With DD-PBE0 on HSE06 geometries, we obtain for the (Sb_Si–Pt_Si) defect complex in diamond cubic silicon (charge 0, spin 1/2, about Cs symmetry, nucleus: Si with 4 Si at 2.35 to 2.36 Å, 5.91 Å from the atom with the most spin, mean of 2 alike) (remark: the isotropic part lacks core polarization) an isotropic ²⁹Si hyperfine coupling a of -24.4 MHz and an axial ²⁹Si hyperfine coupling b (A∥ = a + 2b) of -3.81 MHz.
Calculations on the (C_i–Mg_Si) defect complex in 4H-silicon carbide (4H polytype, charge -1, spin 1/2, on the quasi-cubic site of Si, about Cs symmetry, nucleus: Si with 4 C at 1.78 to 1.87 Å, 1.78 Å from the atom with the most spin, mean of 2 alike) with PBEsol on HSE06 geometries (remark: the isotropic part lacks core polarization) yield an isotropic ²⁹Si hyperfine coupling a of -84.5 MHz and an axial ²⁹Si hyperfine coupling b (A∥ = a + 2b) of -9.99 MHz.